With the RPA on a reaction (on r2SCAN's orbitals, with some energies from r2SCAN), we obtain for Ba6Bi2O11 [P1, no. 1] (reaction: release_O2) (remark: with the correction of another form of a product) an energy to give off O2 by the RPA of 3.15 eV per molecule. With the RPA on a reaction (on r2SCAN's orbitals), we obtain for cubic perovskite BaNbO3 (reaction: release_O2) an energy to give off O2 by the RPA of 9.58 eV per molecule.